Computed values

4H-SiC, phosphorus-for-carbon substitution complexed with the oxygen interstitial, 4H, q = -1, Cs symmetry / r2SCAN (remark: the structure may be metastable in r2SCAN) / bond length O-Si (the shortest at the defect) 1.645 Å / net spin moment 0 μB
4H hexagonal Ag / RPBE (remark: not checked against measurements) / ballistic conductance per area (across the (0001) plane) 0.809 ×10¹⁵ S/m² / ballistic conductance per area (across the (10-10) plane) 0.823 ×10¹⁵ S/m² / ballistic conductance per area (across the (11-20) plane) 0.870 ×10¹⁵ S/m² / ballistic conductance per area (across the (10-11) plane) 0.825 ×10¹⁵ S/m² / ballistic conductance per area (mean over all planes) 0.834 ×10¹⁵ S/m²
the gas-phase dissociative ionization e⁻ + MoCl(CO) → Mo(CO)⁺ + Cl + 2 e⁻ / PBE0-D3(BJ)//ωB97X-D3(BJ) (remark: not checked against measurements) / thermochemical threshold energy at 0 K 11.22 eV
bare Mo(110) surface, reaction [C4H7O]* + Mo(NtBu)2(NMe2)2 → NMe2* + [C4H7O]Mo(NtBu)2(NMe2)* (Mo(NtBu)2(NMe2)2 = bis(tert-butylimido)bis(dimethylamido)molybdenum) at a full inhibitor layer of butanal (bound by butanal → C4H7O* + ½ H2; 5.9 per nm²), A = 1.54 nm², P = 10 Pa / transition-state theory on rev-vdW-DF2//r2SCAN+rVV10 (remark: not checked against measurements; a structure isn't fully relaxed; from a constrained structure, not a true saddle; the final products' energy is unknown; with estimated vibrations) / log10 of the net rate per site in s⁻¹, ignoring competing reactions (150 °C) -74.4 / log10 of the net rate per site in s⁻¹, ignoring competing reactions (250 °C) -61.4 / log10 of the net rate per site in s⁻¹, ignoring competing reactions (350 °C) -52.6
a-InGaO (In:Ga = 1:1), O atom (neighbours In at 2.14 Å (which has 6 O), In at 2.16 Å (4 O), In at 2.21 Å (5 O); 2.85 Å from the defect) at an O vacancy (charge +1; the missing O was bonded to 2 In and 1 Ga; nearest metals In at 2.1 Å, In at 2.3 Å, Ga at 3.3 Å, In at 3.4 Å and In at 3.6 Å) / HSE06 on r2SCAN geometries (remark: not checked against measurements; a learned potential made the glass; it may ionize in a larger cell; this form is never the stable one in HSE06) / isotropic ¹⁷O hyperfine coupling -68.6 MHz / principal ¹⁷O hyperfine value (smallest in size) -58.7 MHz / principal ¹⁷O hyperfine value (middle in size) -59.0 MHz / principal ¹⁷O hyperfine value (largest in size) -88.2 MHz
gas-phase DI process e⁻ + BCl2(NSi2H6) → 2e⁻ + BCl2⁺ + NSi2H6 / B2GP-PLYP-D3(BJ)//ωB97X-D3(BJ) (remark: not checked against measurements) / thermochemical threshold energy at 0 K 13.16 eV
hydroxylated α-Al2O3(0001), with 15.3 bridging OH per nm², Al atom (in AlCl2; bonded to 2 Cl, and to 3 O of the surface) of the adsorbed product of the step O-H* + AlCl3 → O-AlCl2* + HCl, coverage 0.73 per nm² / r2SCAN ΔSCF on r2SCAN+rVV10 geometries (remark: its lab check passed, but had no case like this; the product may have lower forms) / core-level Al 2p3/2 binding-energy shift (relative to the substrate's own line) 1.16 eV / initial-state part of the Al 2p3/2 shift (relative to the substrate's own line) 0.99 eV / final-state (screening) part of the Al 2p3/2 shift (relative to the substrate's own line) 0.17 eV
gas-phase ZnH2 fragmenting into ZnH and atomic hydrogen / ωB97M-V//ωB97X-D3(BJ) (remark: not checked against measurements) / bond dissociation energy at 0 K 3.38 eV
a 3-atom Ta cluster on bare GaN(10-10), lowest form found, unreacted with the surface / rev-vdW-DF2 (remark: the same calculation in r2SCAN+rVV10 missed its lab check; rests on an intact structure that is metastable against reacting with the surface; the flat form isn't level) / binding energy per atom against isolated adatoms (positive if bound) -0.02 eV / energy to detach one atom as an isolated adatom 0.69 eV / energy per atom relative to the bulk metal 2.00 eV / binding energy per atom against free atoms (positive if bound) 6.26 eV
SiMe3Cl adsorbed on bare rutile TiO2(110), coverage 0.87 per nm², reacted: split into SiC3H9 (on O) and Cl (on Ti), 1 Si-Cl bond opened / rev-vdW-DF2//r2SCAN+rVV10 (remark: not checked against measurements; depends on the slab's thickness; other products may be lower) / reactive adsorption energy from the gas (negative if exothermic) -1.50 eV
amorphous MoO3 with an OH density of 4.1 nm⁻², as a model of native Mo oxide, reaction MoCl5 → MoCl4* + Cl* at a full inhibitor layer of butanethiol (bound by BuSH + OH* → C4H9S* + H2O; 4.1 per nm²), A = 1.46 nm², P = 10 Pa / transition-state theory on HSE06-D3(BJ)//r2SCAN+rVV10 (remark: not checked against measurements; a product has no bond to the surface, and might desorb; a surface atom is drawn up, over an unknown barrier; includes a rearrangement of the surface; its electronic state is in doubt; may be too low, as electrons probably enter the slab's coarsely sampled conduction band; no saddle was found; one patch of a glass that a learned potential made; other bonds change too; the product can fall back, so it assumes a further step that takes 1 s; the products lie above the transition state; with estimated vibrations) / log10 of the net rate per site in s⁻¹, ignoring competing reactions (250 °C) -13.2 / log10 of the net rate per site in s⁻¹, ignoring competing reactions (400 °C) -13.3 / log10 of the net rate per site in s⁻¹, ignoring competing reactions (550 °C) -13.3
cubic RuSi (space group Pm-3m, No. 221), fluorine trapped by the ruthenium vacancy, F coordinated by 3 Si and 1 Ru / r2SCAN (remark: not checked against measurements) / binding energy of interstitial F to the vacancy (positive if they attract, without zero-point energy) 2.70 eV / binding energy of interstitial F to the vacancy (positive if they attract, with zero-point energy) 2.73 eV
orthorhombic NiSi (space group Pnma, No. 62), iron-for-nickel substitution / RPBE on r2SCAN geometries (remark: not checked against measurements) / solution energy (against bulk Fe and bulk Ni) 0.11 eV
SiO2 on the {0001} faces of 4H-SiC (structural model 3), C atom (bonded to 1 O at 1.48 Å and 3 Si at 1.89 to 1.91 Å; 0.8 Å into the 4H-SiC from the interface at the C face (000-1) of 4H-SiC) in a stack / r2SCAN ΔSCF on HSE06 geometries (remark: atoms' shifts narrowly missed their lab check; one small model of the interface) / core-level C 1s binding-energy shift (relative to the mean line inside the 4H-SiC) 1.67 eV
beryllium in place of an tantalum atom in amorphous Ta36Si14N50, averaged over the different sites / r2SCAN (remark: not checked against measurements; a learned potential made the glass; only 1 site gave a value) / substitution energy (against bulk Be and bulk Ta) 0.35 eV
a-SiO2 surface at a coverage of 4.1 OH/nm², band of the rock of CH3 bonded to Si (2 modes per cell) at the reacting site after the step O-H* + SiMe2(NMe2)2 → O-SiMe(NMe2)2* + CH4, lateral cell size 1.5 nm² / r2SCAN+rVV10 (remark: one small patch, and a learned potential made the glass; the product may have lower forms) / share of the named motion in the band 53 %